{"formula": "RbTaP2O8", "sg": "C2/m", "case": "N-for-O substitution (site 2 of 3), substitution level 1/24", "xc": "r2SCAN", "cell length a [Å]": 8.636, "unit cell dimension b [Å]": 5.248, "unit-cell parameter c [Å]": 8.481, "⟨dNN⟩ at the dopant site [Å]": 1.585, "ΔV_atom/V_atom [%]": 0.937}
{"formula": "Bi3Sb3Se2Te7", "sg": "P1", "case": "neutral Bi interstitial, 30-atom cell, from the pure elements", "xc": "HSE06+D3(BJ)", "remark": "doubtful: it includes the strain energy of another functional's geometry", "formation enthalpy [eV]": 1.12}
{"formula": "La3RuSn", "sg": "P21/m", "case": "(010) surface, 10.9 Å film", "xc": "EV93", "N(E) within ~0.2 eV of EF [states/eV per atom]": 0.834}
{"formula": "Sn2Ge3C", "sg": "Cm", "xc": "PET-MAD-S 1.6 (machine-learned potential)", "volume per atom [A^3/atom]": 22.1}
{"formula": "Ca3Al2O6", "sg": "I4/mmm", "xc": "r2SCAN", "calculated lowest direct band-gap energy E_dir [eV]": 3.298}
{"formula": "CaMnOS", "sg": "Cmc21", "case": "(100) surface, 9.4 Å film", "xc": "HISS", "remark": "not the ground state", "calculated VBM–CBM gap [eV]": 3.19}
{"formula": "Be2SnGeP4(100)", "sg": "I-4", "case": "5.3-Å-thick slab", "xc": "HSE06", "remark": "doubtful: the cells may differ in a second way, such as a distortion that only some of them made, so their differences needn't come from the stated change", "calculated VBM–CBM gap [eV]": 0.75}
{"formula": "La4Ir3Ga", "sg": "Pmm2", "case": "Pt-for-Ir substitution (site 2 of 3), substitution level 1/12", "xc": "HSE06", "energy of substitution [eV]": -1.12}
{"formula": "ordered Hg0.75Zn0.25S", "case": "slab cut parallel to the (010) plane, roughly 8 angstroms thick, using the ordered phase's crystallographic axes, outermost sulfur atoms replaced by tellurium", "xc": "BEEF-vdW", "calculated lowest direct band-gap energy E_dir [eV]": 0.945}
{"formula": "Na2AcYS4", "sg": "P2/m", "case": "neutral Ac monovacancy, 32-atom supercell", "xc": "PBEsol", "total spin magnetic moment of the cell [μB]": 2.999, "largest on-site spin moment [μB]": 0.347}
{"formula": "Ba5Al6", "sg": "P-6m2", "case": "K substituting for Ba (5-fold site), 1 in 15", "xc": "MACE-MPA-0 (machine-learned potential)", "energy of substitution [eV]": 0.95}
{"formula": "Zr6Pb2O", "sg": "P4/mnc", "case": "neutral Pb vacancy, 36-atom cell, from the pure elements", "xc": "r2SCAN+rVV10", "formation enthalpy [eV]": 3.69}